Calculated properties

transition-state theory on r2SCAN+rVV10 predicts that tetrakis(dimethylamido)hafnium adsorbed on a full inhibitor layer of p-toluidine (bound by toluidine + OH* → C7H8N* + H2O; 4.2 per nm²) on OH-terminated amorphous HfO2 (6.7 OH nm⁻²) (1.19 nm² supercell, gas pressure 10 Pa) (remark: not checked against measurements; one patch of a glass that a learned potential made; with estimated vibrations) has a log10(equilibrium coverage) of the molecularly adsorbed species at 250 °C, as a fraction of sites and with reactions neglected of -9.6.